Computed values

Q: What does hybrid DFT (HSE06) give for the Al_Ga–F_N complex in α-gallium(III) nitride (charge +1, spin 1/2, about Cs symmetry, nucleus: Ga with 3 N at 1.94 Å, with the most spin) (remark: this charge is never the stable one; the isotropic part lacks core polarization)?
A: The gallium-69 hyperfine parameter along the principal axis of weakest coupling is 1419 MHz, the gallium-69 hyperfine parameter along the principal axis of second-strongest coupling is 1420 MHz and the ⁶⁹Ga A-tensor eigenvalue of largest magnitude is 1658 MHz.